Simulation summary

compound; case; functional; remark; absolute vacuum-level difference between the two surfaces [eV]
freestanding ZrO₂ membrane with (100) faces and 6 cation layers, derived from the centrosymmetric Pbcn polymorph; indexed in a 5.0 × 5.6 × 5.2 Å basis, double-sided HF adsorption, 1 per side per 29 Å² cell; HSE06 on r²SCAN+rVV10 geometries; "not checked against measurements; the Pbcn crystal isn't quite a minimum; sensitive to the arrangement of H"; 0.00
freestanding Hf₀.₅Zr₀.₅O₂ membrane with (110) faces and 4 cation layers, derived from the centrosymmetric Pbcn polymorph; indices based on a 5.0 × 5.7 × 5.2 Å unit cell, layered Hf/Zr ordering, 3 adsorbed H₂O per face, 39 Å² surface cell; PBEsol on r²SCAN+rVV10 geometries; "not checked against measurements; it may have no barrier to the lower form; some molecules are loosely bound and turn easily; sensitive to the arrangement of H; only metastable"; 0.52